First-principles data

A C–C defect pair (C(O)–C(O)) in m-hafnium(IV) oxide (charge -1, spin 1/2, on the O site with 4 Hf at a mean 2.20 Å and the O site with 3 Hf at a mean 2.08 Å, about C1 symmetry, nucleus: Hf with 5 O at 2.03 to 2.46 Å and 2 C at 2.12 to 2.17 Å, 2.17 Å from the atom with the most spin) was studied in PBEsol on HSE06 geometries (remark: hardly checked against measurements for such a metal; the orbital term is left out, and may be large; the isotropic part lacks core polarization), where its isotropic ¹⁷⁷Hf hyperfine coupling a equals -11.0 MHz and its axial ¹⁷⁷Hf hyperfine coupling b (A∥ = a + 2b) equals -0.59 MHz.
Within HSE06 on r2SCAN geometries, a Zn atom (neighbours O at 1.96, 2.00 and 2.06 Å; H at 1.59 Å; nearest metal In at 3.05 Å; 1.59 Å from the defect) at an O vacancy holding two H (charge 0; as two H on metals; the missing O was bonded to 2 In and 2 Zn; nearest metals Zn at 1.8 Å, Zn at 2.0 Å, In at 2.2 Å, Ga at 3.4 Å and Ga at 3.5 Å) in a-InGaZnO4 model prepared by cooling at 270 K/ps (remark: such values missed their lab check; a learned potential made the glass; includes a lasting rearrangement of the glass) is found to have a quadrupole coupling C_Q of ⁶⁷Zn of -24.1 MHz and a field-gradient asymmetry η of 0.80.
Within r2SCAN ΔSCF on r2SCAN+rVV10 geometries, a Cl atom (bonded to Mo, and to Al and 2 Ru of the surface) of intact adsorbed MoO2Cl2 on clean RuAl(110) surface (coverage 1.00 × 10¹⁴ cm⁻²) (remark: not checked against measurements; partly dissociated, with a bond stretched by over 18%; at best metastable, as a reacted form is lower) is found to have a core-level Cl 2p3/2 binding-energy shift (relative to Cl bonded to Mo in gaseous MoO2Cl2, after adding the adsorbate-free surface's work function) of -2.60 eV, an initial-state part of the Cl 2p3/2 shift (relative to Cl bonded to Mo in gaseous MoO2Cl2, after adding the adsorbate-free surface's work function) of 0.26 eV and a final-state (screening) part of the Cl 2p3/2 shift (relative to Cl bonded to Mo in gaseous MoO2Cl2, after adding the adsorbate-free surface's work function) of -2.86 eV.
polar orthorhombic (Pca21) Hf0.5Zr0.5O2 with Mg on 3.12% of the cation sites and W on 3.12% of the cation sites (stress-free, one quasi-random Hf15Zr15MgWO64 cell) was studied in r2SCAN+rVV10, where its mean Born effective charge of Mg equals 2.41 e, its mean Born effective charge of Hf equals 5.26 e, its mean Born effective charge of Zr equals 5.33 e, its mean Born effective charge of W equals 6.74 e and its mean Born effective charge of O equals -2.62 e.
Within r2SCAN+rVV10, the reaction B-O + H2O → B-OH + H-O of one molecule with one B-O bond in BSG oxide with a 4:15 B-to-Si atomic ratio (simulation cell Si30B8O72) (one reaction site chosen for a low transition state: 1.36 Å bond, attacked B 3-fold coordinated by O, leaving O linked to 1 B and 1 Si at 141° from the bond) (remark: barely checked against measurements; the glass is a bond-switching model; probably about 0.2 eV too low, to judge by coupled cluster on molecules) is found to have a transition-state energy (relative to the free gas and the empty glass) of 0.29 eV and an activation barrier (from the molecule's lowest state beside the bond) of 0.87 eV.
Within ωB97M-V//ωB97X-D3(BJ), the product complex of the gas-phase ligand exchange AlH(CH3)2 + Zn(C2H5)2 → AlH(C2H5)(CH3) + Zn(C2H5)(CH3) (singlet) (remark: not checked against measurements) is found to have an enthalpy at 298 K relative to the separated reactants of -87.1 kJ/mol.
Within r2SCAN+rVV10, an antiparallel bilayer of ZrSe2 in AbC AcB stacking (under a vertical pressure of 2 GPa, sites lettered from the bottom, anions in capitals) (remark: not checked against measurements) is found to have a valence band maximum relative to the vacuum above (at Γ) of -5.923 eV, a share of the valence band maximum on layer 1 from the bottom of 71 %, a share of the valence band maximum on layer 2 from the bottom of 29 %, a conduction band minimum relative to the vacuum above (at M) of -5.144 eV, a share of the conduction band minimum on layer 1 from the bottom of 6 % and a share of the conduction band minimum on layer 2 from the bottom of 94 %.
Within r2SCAN-D4//ωB97X-D3(BJ), the reaction RhI3(g) + e⁻ → RhI2(g) + I⁻(g) (remark: not checked against measurements; the double hybrid and the other functionals disagree; a ground state's spin is unsure) is found to have a thermochemical threshold energy at 0 K of -1.31 eV.
the gas-phase reaction WO2Cl2 + NH3 → WO2Cl(NH2) + HCl was studied in transition-state theory on PBE0-D3(BJ) (remark: not checked against measurements; the barrier from the reactants' complex may be much higher), where its log10 of the rate per molecule in s⁻¹ under 100 Pa of the co-reactant (200 °C) equals -3.2, its log10 of the rate per molecule in s⁻¹ under 100 Pa of the co-reactant (300 °C) equals -2.2 and its log10 of the rate per molecule in s⁻¹ under 100 Pa of the co-reactant (400 °C) equals -1.4.
Within PBEsol + Boltzmann transport with a constant mean free path, V3CP in Cmcm (r2SCAN structure, axes a < c < b) (remark: the same calculation in r2SCAN missed its lab check; so anisotropic that a polycrystal's value can lie far from the mean) is found to have an apparent carrier density from the size of the mean Hall coefficient at 295 K of 3.65 ×10²² cm⁻³ and a Hall mobility at 295 K per nm of mean free path of 1.52 cm²/(V s).
A surface Zr atom (bonded to 6 O, and to F of the adsorbate; 1.6 Å below the adsorbate-free surface's top heavy atom; one of 3 alike) beside reacted NF3 (split into NO (with O from the slab, with no bond to the surface) and 3 × F (on Zr)) on pristine (-111) facet of m-ZrO2 (coverage 0.75 × 10¹⁴ cm⁻²) was studied in r2SCAN ΔSCF on r2SCAN+rVV10 geometries (remark: its lab check passed, but had no case like this; other products may be lower; less sure for a transition metal in a compound), where its core-level Zr 3d5/2 binding-energy shift (relative to the substrate's own line) equals 0.22 eV, its initial-state part of the Zr 3d5/2 shift (relative to the substrate's own line) equals 0.09 eV and its final-state (screening) part of the Zr 3d5/2 shift (relative to the substrate's own line) equals 0.13 eV.
Within r2SCAN meta-GGA, GaN:Sr,Ti (12.5 and 12.5 cat%, respectively), layered hexagonal structure with the layers fixed flat (fully relaxed, single Ga36Sr6Ti6N48 SQS) (remark: the same calculation in HSE06 missed its lab check) is found to have a theoretical band gap (counting any defect levels) of 1.4 eV.
Within scalar-relativistic r2SCAN, the Cu + Ag system (two neutral atoms in free space) (lowest-energy electronic solution found, vs. two non-interacting atoms) (remark: not checked against measurements) is found to have an interaction energy (0.7 Å apart) of 608.6 eV, an interaction energy (0.8 Å apart) of 364.9 eV, an interaction energy (0.9 Å apart) of 227.8 eV, an interaction energy (1 Å apart) of 144.3 eV, an interaction energy (1.1 Å apart) of 91.62 eV and an interaction energy (1.2 Å apart) of 57.84 eV.
Within binary-encounter-Bethe (BEB) theory on Hartree-Fock orbitals with an ωB97M-V threshold, gaseous Se(iPr)2 (name: diisopropylselenium) (remark: not checked against measurements) is found to have an electron-impact ionization rate coefficient (Maxwellian electrons, kT = 2 eV) of 8.7e-16 m³/s, an electron-impact ionization rate coefficient (Maxwellian electrons, kT = 3 eV) of 5.4e-15 m³/s, an electron-impact ionization rate coefficient (Maxwellian electrons, kT = 5 eV) of 3.1e-14 m³/s and an electron-impact ionization rate coefficient (Maxwellian electrons, kT = 10 eV) of 1.5e-13 m³/s.
Within CCSD(T)//ωB97X-D3(BJ), the gas-phase dissociative ionization e⁻ + Se(SiMe3)Cl → SeCl + SiMe3⁺ + 2 e⁻ (remark: not checked against measurements) is found to have a thermochemical threshold energy at 0 K of 9.64 eV.
Within GGA-PBEsol, Na migration by the interstitial mechanism in MgO in Fm-3m (path: the lowest for long-range travel, charge +1) (remark: a rival form or path lies close; not checked against measurements) is found to have a migration volume (positive if pressure raises the barrier) of 2.0 Å³, a slope of the migration barrier with tensile biaxial strain in the (001) plane (minimum over orientations) of -311 meV/%, a slope of the migration barrier with tensile biaxial strain in the (001) plane (maximum over orientations) of 115 meV/%, a slope of the migration barrier with tensile strain under uniaxial stress along [110] (minimum over orientations) of -162 meV/% and a slope of the migration barrier with tensile strain under uniaxial stress along [110] (maximum over orientations) of 54 meV/%.
A surface Si atom (bonded to 3 O, and to F of the adsorbate; 1.8 Å below the adsorbate-free surface's top heavy atom) beside reacted XeF2 (split into FHOXe (with OH from the slab, with no bond to the surface) and F (on Si)) on α-cristobalite SiO2(101) slab with single (Q3) silanols at a coverage of 4.9 nm⁻² (coverage 0.61 × 10¹⁴ cm⁻²) was studied in PBEsol ΔSCF on r2SCAN+rVV10 geometries (remark: its lab check passed, but had no case like this; other products may be lower), where its core-level Si 2p3/2 binding energy (from the vacuum level of the adsorbate-free surface, calibrated to one measured line) equals 108.82 eV and its core-level Si 2p3/2 binding-energy shift (relative to the substrate's own line) equals 0.42 eV.
SiH2Cl2 + N2H4 → SiH2ClNHNH2 + HCl (gas-phase protonolysis) was studied in ωB97X-D3(BJ), where its reaction entropy at 298 K and 1 bar equals -7.7 J/(mol K) and its zero-point contribution to the reaction enthalpy equals -11.4 kJ/mol.
the gas-phase reaction MoO2Br2 + Si(OOH)(OSiH3)3 → MoO2(OOSi(OSiH3)3)Br + HBr (second reactant: a molecular model of a hydroperoxide; surface modeled: silica) was studied in ωB97X-D3(BJ), where its Mo-Br distance (reacting bond in the first reactant) equals 2.38 Å, its Mo-Br Mayer bond order (reacting bond in the first reactant) equals 1.03, its Hirshfeld charge on the Mo in the first reactant equals 0.83 e, its H-O distance (reacting bond in the second reactant) equals 0.97 Å and its H-O Mayer bond order (reacting bond in the second reactant) equals 0.96.
A N-on-Si antisite defect in β-trisilicon tetranitride in P6_3/m, #176 (charge -3, atom: N with 2 Si at 1.61 Å, 1.9 Å from the defect) was studied in HSE06 ΔSCF on r2SCAN geometries (remark: such values missed their lab check), where its core-level N 1s binding-energy shift (relative to the same site in the perfect crystal) equals -4.16 eV and its core-level N 1s binding-energy shift (relative to the mean over N's sites in the perfect crystal) equals -4.06 eV.
BHOC(CF3)(CHC(CF3)(O)) adsorbed on Ir(211) was studied in optB88-vdW//rev-vdW-DF2 (remark: the same calculation in rev-vdW-DF2 missed its lab check), where its formation energy (against BH3(g), H2O(g), CH4(g), HF(g) and H2(g)) equals 5.24 eV.
an isolated pair of neutral C and Ne atoms (lowest electronic state found, spin-unrestricted) was studied in scalar-relativistic r2SCAN, where its expectation value of S² (0.07 Å apart) equals 2.01, its expectation value of S² (0.1 Å apart) equals 2.02, its expectation value of S² (0.125 Å apart) equals 2.02, its expectation value of S² (0.15 Å apart) equals 2.03, its expectation value of S² (0.2 Å apart) equals 2.04 and its expectation value of S² (0.25 Å apart) equals 2.32.
Si3Ge (P-4m2) doped with aluminum to 7.5×10²⁰ cm⁻³ (6.25% of the germanium sites) (chemically ordered alloy, periodic neutral impurities, r2SCAN lattice of the undoped host, spin-orbit coupling neglected) was studied in TASK on r2SCAN geometries (remark: not checked against measurements), where its Fermi level below the valence band edge (undoped host with as many holes in jellium) equals 0.317 eV.
Within ωB97X-D3(BJ), gaseous SeOF2⁺ (doublet, cation of: difluorooxoselenium) is found to have a zero-point energy of 0.200 eV.